Computed values

## WNbTe4 in Cmm2, #35
r2SCAN+rVV10 results
electronic density of states near the Fermi level (within about 0.2 eV): 0.497 states/eV per atom